wurtzite-structure AlN containing 8.33 at.% calcium and 8.33 at.% silicon relative to total cations, (0001) film with εxx = εyy = +2% in the film plane, one Al40Ca4Si4N48 SQS supercell, all dipoles reversed together via the layered hexagonal structure by r2SCAN+rVV10 => volume per cation site at the transition state 19.37 Å3, c/a at the transition state 1.361, calculated electronic band gap (at the transition state) 3.52 eV